Computed values

With LAK on r2SCAN geometries, we obtain for an O atom (bonded to 3 In and 1 Zn; 3.65 Å from the defect) at an O vacancy (charge +2; the missing O was bonded to 4 In; nearest metals In at 2.1 Å, In at 2.3 Å, In at 2.6 Å, In at 2.7 Å and Zn at 3.0 Å) in amorphous In-Zn oxide (In:Zn = 1:1) (remark: such values missed their lab check; a learned potential made the glass; includes a lasting rearrangement of the glass; the sign means little, as η is near 1) a ¹⁷O quadrupolar coupling constant C_Q of 2.24 MHz.
Calculations on an O atom (bonded to 1 In, 1 Ga and 1 Zn; 3.56 Å from the defect) at an O vacancy (charge +2; the missing O was bonded to 1 In, 1 Ga and 1 Zn; nearest metals Ga at 1.8 Å, Zn at 1.8 Å, In at 2.2 Å, Zn at 2.8 Å and Zn at 3.3 Å) in amorphous InGaZnO4 of low density (5.53 g/cm³) with DFT-r2SCAN (remark: such values missed their lab check; a learned potential made the glass) yield a ¹⁷O quadrupolar coupling constant C_Q of 5.05 MHz and an EFG tensor asymmetry of 0.12.
With r2SCAN with semicore states, we obtain for an O atom (bonded to 1 In, 1 Ga and 1 Zn at 1.81 to 2.18 Å) in amorphous oxide with a metal composition of In:Ga:Zn = 4:2:3 (pristine, quenched model 2) (remark: such values missed their lab check; a learned potential made the glass) a ¹⁷O quadrupolar coupling constant C_Q of 4.02 MHz.
Calculations on an O atom (bonded to 1 In and 3 Zn; 2.91 Å from the defect) at an O vacancy holding two H (charge 0; as two H on metals; the missing O was bonded to 2 In and 2 Zn; nearest metals Zn at 1.9 Å, Zn at 2.3 Å, In at 2.4 Å, In at 2.6 Å and Zn at 2.7 Å) in amorphous In-Zn-O with In:Zn = 1:3 with HSE06 on r2SCAN geometries (remark: such values missed their lab check; a learned potential made the glass; includes a lasting rearrangement of the glass; the sign means little, as η is near 1) yield a ¹⁷O quadrupolar coupling constant C_Q of 2.13 MHz.